orthorhombic potassium fluoroborate; r2SCAN; ε_s: 5
YLaTeO6 (P-31c); r2SCAN; ε_s: 19
neodymium thulium sulfide (NdTm3S6) (P2_1/m); r2SCAN; ε_s: 15
lanthanum magnesium tantalum nitride (LaMg2TaN4) (Pmn2_1); r2SCAN; ε_s: 13
orthoferrite FeEuO3 (Pnma); PBEsol+U; ε_s: 29
strontium dysprosium niobium oxide (Sr2DyNbO6) (P2_1/c); r2SCAN; ε_s: 32; vs experiment: SrDy0.5Nb0.5O3 (alloy): static permittivity 33 (ceramic, microwave frequency)
thallium niobium bromide (Tl2Nb3Br9) (C2/m); r²SCAN and r²SCAN+rVV10; ε_s: 10
C5H4MnN2O5 (P2_1); r²SCAN+rVV10 and HSE06; ε_s: 5
manganese metasilicate (MnSiO3) (C2/c); r²SCAN+U and HSE06; ε_s: 8; vs experiment: MnSiO3 (rhodonite, P-1): static permittivity 7.1 (natural mineral)
cadmium pyrophosphate (Cd2P2O7) (P-1); r2SCAN; ε_s: 9
beta-nickel(II) pyrophosphate; r²SCAN+U and HSE06; ε_s: 8
copper tungsten telluride (Cu2WTe4) (P-42m); r²SCAN and r²SCAN+rVV10; ε_s: 10